DFT results

Within phonons alone in r2SCAN, at 300 K, La5As4S (I4/m, tetragonal) (spin-orbit: if heavy) is found to have a phonon-limited resistivity at 300 K of 27.24 μΩ cm and a mean free path of electrons at 300 K in r2SCAN, with any correction for spin-orbit coupling of 13.4 nm.
Sc4AsSe3 (R-3m, rhombohedral) (spin-orbit: if heavy) was studied in phonons alone in r2SCAN, at 300 K, where its phonon-limited resistivity at 300 K equals 42.08 μΩ cm and its mean free path of electrons at 300 K in r2SCAN, with any correction for spin-orbit coupling equals 4.0 nm.
ScHfRuRh (F-43m) (spin-orbit: if heavy) was studied in the Boltzmann equation for a metal (on r2SCAN's electron-phonon coupling, with PBEsol's spin-orbit correction), where its phonon-limited resistivity at 300 K equals 8.42 μΩ cm, its phonon-limited resistivity at 300 K along the best direction in r2SCAN, with any correction for spin-orbit coupling equals 8.42 μΩ cm, its ratio of the highest to the lowest resistivity by direction in r2SCAN, with any correction for spin-orbit coupling equals 1.00, its mean free path of electrons at 300 K in r2SCAN, with any correction for spin-orbit coupling equals 33.2 nm, its Drude lifetime of the electrons at 300 K in r2SCAN, with any correction for spin-orbit coupling equals 44.6 fs and its resistivity at 300 K of a square wire 8 nm wide in r2SCAN, with any correction for spin-orbit coupling equals 42.7 μΩ cm.
Within phonons alone in r2SCAN, at 300 K, CsCl-type TiRu (spin-orbit: if heavy) is found to have a phonon-limited resistivity at 300 K of 5.27 μΩ cm and a mean free path of electrons at 300 K in r2SCAN, with any correction for spin-orbit coupling of 37.4 nm.
Sc5GeTe4 (R-3m, rhombohedral) (spin-orbit: if heavy) was studied in the Boltzmann equation for a metal (on r2SCAN's electron-phonon coupling, with PBEsol's spin-orbit correction), where its phonon-limited resistivity at 300 K equals 41.81 μΩ cm, its phonon-limited resistivity at 300 K along the best direction in r2SCAN, with any correction for spin-orbit coupling equals 37.09 μΩ cm, its ratio of the highest to the lowest resistivity by direction in r2SCAN, with any correction for spin-orbit coupling equals 1.51, its mean free path of electrons at 300 K in r2SCAN, with any correction for spin-orbit coupling equals 6.7 nm, its Drude lifetime of the electrons at 300 K in r2SCAN, with any correction for spin-orbit coupling equals 16.0 fs and its resistivity at 300 K of a square wire 8 nm wide in r2SCAN, with any correction for spin-orbit coupling equals 55.9 μΩ cm.
the titanium tantalum carbide Ti3Ta2C4 (P-3m1, trigonal) (spin-orbit: if heavy) was studied in the Boltzmann equation for a metal (on r2SCAN's electron-phonon coupling, with PBEsol's spin-orbit correction), where its phonon-limited resistivity at 300 K equals 20.62 μΩ cm, its phonon-limited resistivity at 300 K along the best direction in r2SCAN, with any correction for spin-orbit coupling equals 19.95 μΩ cm, its ratio of the highest to the lowest resistivity by direction in r2SCAN, with any correction for spin-orbit coupling equals 1.11, its mean free path of electrons at 300 K in r2SCAN, with any correction for spin-orbit coupling equals 11.2 nm, its Drude lifetime of the electrons at 300 K in r2SCAN, with any correction for spin-orbit coupling equals 18.3 fs and its resistivity at 300 K of a square wire 8 nm wide in r2SCAN, with any correction for spin-orbit coupling equals 44.2 μΩ cm.